First-principles data

Task: estimate the PBEsol result for tetragonal NiCo$_{2}$B (100) in I-4, no. 82 (thickness t = 8.4 Å).
Answer: work function 4.85 eV

Task: estimate the vdW-DF3-opt1 result for orthorhombic In$_{2}$PdCa (001) in Cmcm, no. 63 (thickness t = 11.6 Å).
Answer: work function 4.21 eV

Q: What does r2SCAN give for tetragonal AlPt$_{8}$ (100) in I4/mmm, no. 139 (thickness t = 16.5 Å)?
A: The work function is 5.15 eV.

Q: What does PBEsol give for the (100) surface of Ti2Se in C2/m (20.6 Å film)?
A: The work function is 4.15 eV.

Task: estimate the rVV10 result for a sheet of Ta5Te2 in I4/mmm (2 layers).
Answer: work function 4.03 eV

Task: estimate the r²SCAN+rVV10 result for trigonal Ni$_{2}$LaMgP$_{2}$ (11-20) in P-3m1, no. 164 (thickness t = 4.0 Å).
Answer: work function 3.52 eV

Task: estimate the PBEsol result for the (100) surface of B11 TiAu in P4/nmm (6.6 Å film).
Answer: work function 3.88 eV

Task: estimate the HISS result for a (0001) slab of FeMn$_{3}$ (approximately 12 Å in thickness, {0001}-oriented with respect to the parent hexagonal axes).
Answer: work function 5.12 eV